| Crystal | Symmetry | System | Theory | Remark | Result |
|---|---|---|---|---|---|
| Sr2HfSnO6 | P4/m | -1% equibiaxial strain in (001) | DFT (PBEsol) | - | volume 13.2 Å³ per atom |
| ordered Mg0.25Cd0.25Zn0.5O | Pm | - | DFT (PBEsol) | - | lowest optical-branch frequency at the BZ center (negative for an imaginary mode) 64.08 cm⁻¹ |
| CdSn3O4 | Pmm2 | under an applied pressure of 6 GPa | r²SCAN+D3(BJ) | - | first-shell Cd bond distance (max.) 2.316 angstrom; relative volume change -9.776 % |
| Sb2Se2Te | R-3m | - | rev-vdW-DF2 | - | theoretical bandgap energy 0.17 eV |
| TlGaPAs | Pmm2 | +1.5% equibiaxial strain in (001) | MACE-MPA-0 (machine-learned potential) | - | lowest optical-branch frequency at the BZ center (negative for an imaginary mode) 49.68 cm⁻¹ |
| YTaO4 (yttrium orthotantalate) | Cmmm | - | DFT (r2SCAN) | - | conduction-band effective mass 0.89 m_0 |
| Li3Co2VO6 | C2/m | - | DFT (PBEsol) | - | ΔEf -1.83 eV atom⁻¹ |
| VCoSi | F-43m | +2% [001] uniaxial strain | AM05 | - | lowest optical-branch frequency at the BZ center (negative for an imaginary mode) 299.9 cm⁻¹ |
| K2LiSbCl6 | Fm-3m | - | RPBE | - | volume 30.7 Å³ per atom |
| Al4NbC4 | P-3m1 | - | SevenNet-0 (machine-learned potential) | without LO-TO splitting | highest-frequency Γ mode without LO–TO splitting 821 cm⁻¹ |
| FeNiB | Ima2 | - | WC | - | magnetization M 0.68 Bohr magnetons per atom |
| B2 PdCu | - | - | PET-OMat-S (machine-learned potential) | - | bulk modulus B 151 GPa |
| HfZr4CN4 | Imm2 | - | DFT (LDA) | doubtful: it includes the strain energy of another functional's geometry | ΔEf -1.96 eV atom⁻¹ |
| WGeSi | C2/m | - | DFT (r2SCAN) | - | volume 14.2 Å³ per atom |
| antiperovskite Fe3RhN | - | +0.5% equibiaxial strain in (001) | DFT (PBEsol) | - | volume 10.8 Å³ per atom |
| ordered Hf0.5Zr0.5SiN2O | P1 | - | SevenNet-l3i5+D3(BJ) (machine-learned potential) | - | volume 14.1 Å³ per atom |
| K2BiAsSnS6 | P3 | - | MACE-MPA-0 (machine-learned potential) | - | ΔEf -0.62 eV atom⁻¹ |
| Ag2ZnPbS4 | I-42m | (100) in-plane biaxial strain of +2.4%, no out-of-plane cell relaxation | SevenNet-l3i5 (machine-learned potential) | - | strain energy Es 9.457 meV atom⁻¹; mean in-plane normal stress in the tension-positive convention 2.478 GPa |
| beta-Ge3N4 | P63/m | +3% biaxial strain in the (0001) plane, other dimensions held | DFT (PBE) | - | mean nearest-neighbour distance 1.883 angstrom; minimum distance from N to its nearest neighbors 1.880 angstrom; first-shell N bond distance (max.) 1.910 angstrom |
| ordered LiTa0.5Nb0.5O3 | R3 | shear strain of +1.5% between the [1-100] and [11-20] directions | DFT (PBE) | - | conduction-band effective mass 1.08 m_0 |
| ordered ZrSe1.5Te0.5 | - | two-dimensional crystal | DFT (PBEsol) | - | electron affinity 5.46 eV |
| CoAg2Al3 | P3m1 | -1% uniaxial strain along [1-100] | DFT (PBE) | - | mean transverse normal strain 0.384 % |
| In2Al2P3Bi | Pm | - | DFT (PBEsol) | without LO-TO splitting | highest-frequency Γ mode without LO–TO splitting 368 cm⁻¹ |
| Cs4RuPtF12 | P-3m1 | - | DFT (r2SCAN) | - | largest local spin magnetic moment μ_spin 1.199 μ_B |